DFT results

r2SCAN run on Re2SSe3, nanosheet, on the lattice of W2SSe3 finished: average DOS within approximately ±0.2 eV of the Fermi level = 0.325 states/eV per atom
optB88-vdW run on Au2InAlSb4 (P222), on the lattice of AlInGa2Sb4 finished: average DOS within approximately ±0.2 eV of the Fermi level = 0.584 states/eV per atom
PBEsol run on Al4NiRu2Ir (Pmm2) finished: average DOS within approximately ±0.2 eV of the Fermi level = 0.215 states/eV per atom
revPBE run on NbWZrC3 (P3m1) finished: average DOS within approximately ±0.2 eV of the Fermi level = 0.358 states/eV per atom